DFT results

Within mBJ, trigonal SiC (#156) (-2% uniaxial deformation along [1-100]) is found to have an electron effective mass of 0.40 electron masses. Measurements on unstrained SiC (α, P63mc) find an electron mass of 0.6 m_e (averaged effective mass).
Within GGA-PBEsol, BeZn2SSe2 (Imm2) is found to have an electron effective mass of 0.17 electron masses.
Within r2SCAN meta-GGA, tetragonal BaCa2GaO4F (#140) is found to have an electron effective mass of 0.45 electron masses.
Within HSE06+D3, rhombohedral VS2H (#160) (+3% [1-100] uniaxial strain, lateral dimensions fixed) (remark: doubtful) is found to have an electron effective mass of 0.99 electron masses.
trigonal Hf2TeSe6 (#162) was studied in BEEF-vdW, where its electron effective mass equals 1.03 electron masses.
B6NP5 (Pmm2) (-1.5% biaxial strain in the (001) plane) was studied in GGA-PBEsol, where its electron effective mass equals 0.39 electron masses.
monoclinic scandium oxide (ScO2) (#12) (+2.4% equibiaxial strain in (001)) was studied in r2SCAN meta-GGA, where its electron effective mass equals 1.69 electron masses.
tetragonal KNaCdSnS4 (#82) (under +2.25% shear between [100] and [001]) was studied in HSE06 hybrid DFT, where its electron effective mass equals 0.30 electron masses.
Ag3P11 (Cm) (-4.5% biaxial strain in the (001) plane) was studied in r2SCAN meta-GGA, where its electron effective mass equals 0.45 electron masses.
Within LDA+U, MgSnF6 (Fm-3m) is found to have an electron effective mass of 1.20 electron masses.
alpha-ruthenocene (C10H10Ru) was studied in r2SCAN+D3(BJ), where its electron effective mass equals 1.35 electron masses.
tetragonal CaSb2O4 (#139) was studied in SCAN, where its electron effective mass equals 0.32 electron masses.